{"formula": "Be₃In₂O₄", "sg": "C222₁", "xc": "DFT (r2SCAN)", "mass per unit volume [g cm⁻³]": 5.27, "energy relative to competing phases [meV per atom]": 206, "atomisation energy per atom [eV per atom]": 5.19, "density of states at the Fermi energy [per eV per atom]": 0.13}
{"formula": "MnCuP", "sg": "R-3m", "xc": "hybrid DFT (HSE06)", "calculated Eg^dir [eV]": 1.40}
{"formula": "LiPtAl", "sg": "P6₃/mmc", "xc": "a learned potential, on a structure that the potential relaxed and DFT didn't", "mean atomic volume of the structure optimised with a machine-learned potential and not with DFT [Å³ per atom]": 14.17, "MLIP formation energy (MLIP-relaxed structure, no DFT relaxation) [eV per atom]": -0.772, "MLIP energy above competing phases (MLIP-relaxed structure, no DFT relaxation) [meV per atom]": 78}
{"formula": "GaB", "sg": "P-1", "xc": "DFT (r2SCAN)", "formation enthalpy [eV per atom]": 0.07}
{"formula": "Ba₃IrO₅", "sg": "C2/c", "xc": "DFT (r2SCAN)", "mass per unit volume [g cm⁻³]": 7.47, "energy relative to competing phases [meV per atom]": 3, "atomisation energy per atom [eV per atom]": 5.34}
{"formula": "Ra₂Ba₄Au₃Sb₃", "sg": "P-3m1", "xc": "r2SCAN+rVV10", "V/N [Å³ per atom]": 35.3}
{"formula": "Y2O3", "sg": "P63cm", "xc": "DFT (r2SCAN)", "net magnetization [μB/atom]": 0.00}
{"formula": "Hg₃(BH₄)₂Te₂", "sg": "I2₁3", "xc": "r2SCAN+rVV10", "formation enthalpy [eV per atom]": 0.01}
{"formula": "ZrTa₂Ge₃", "sg": "Pbam", "xc": "DFT (r2SCAN)", "formation enthalpy [eV per atom]": -0.41}
{"formula": "FeNi₂Ge₃", "sg": "Pnma", "xc": "DFT (r2SCAN)", "mass per unit volume [g cm⁻³]": 8.04, "atomisation energy per atom [eV per atom]": 4.41, "density of states at the Fermi energy [per eV per atom]": 0.37}
{"formula": "Co₂GaTaS₆", "sg": "P2₁/m", "xc": "r2SCAN+rVV10", "V/N [Å³ per atom]": 17.1}
{"formula": "SnSi", "sg": "C2/c", "case": "spin polarization neglected", "xc": "r2SCAN+rVV10", "mass per unit volume [g cm⁻³]": 4.43, "atomisation energy per atom [eV per atom]": 4.10, "density of states at the Fermi energy [per eV per atom]": 0.002}